{"compound": "Mg2ZrTiPd4Bi4", "space_group": "#82", "method": "DFT (r2SCAN)", "formation energy [eV per atom]": -0.55}
{"compound": "Li2MgSi", "space_group": "F-43m", "method": "DFT (r2SCAN)", "formation energy [eV per atom]": -0.28}
{"compound": "TiPt2S2Se4", "space_group": "P3m1", "system": "at 1 GPa", "method": "DFT (LDA)", "density of states within about 0.2 eV of the Fermi level [states/eV per atom]": 0.295}
{"compound": "Y2CoIr2Rh", "space_group": "C2/m", "method": "PBEsol+DMFT", "largest lasting moment of a d shell in the paramagnet [μB]": 0.459, "largest instantaneous moment of a d shell [μB]": 1.552, "mass enhancement of the quasiparticles": 1.314}
{"compound": "W2Fe3As", "space_group": "P63/mmc", "method": "PET-OMat-S (machine-learned potential)", "elastic constant C44 [GPa]": 107.3, "Poisson's ratio (Hill average)": 0.289, "longitudinal speed of sound in a polycrystal [km/s]": 5.258, "transverse speed of sound in a polycrystal [km/s]": 2.865, "elastic Debye temperature [K]": 408.8}
{"compound": "Mo2SnB", "space_group": "#160", "method": "PET-OMat-S (machine-learned potential)", "formation energy [eV per atom]": -0.11}
{"compound": "C4H6As10", "space_group": "#14", "system": "under 2 GPa pressure", "method": "SG4", "density of states within about 0.4 eV of the Fermi level [states/eV per atom]": 0.111}
{"compound": "SrAg2Al3", "space_group": "#191", "method": "WC", "density of states within about 0.2 eV of the Fermi level [states/eV per atom]": 0.277}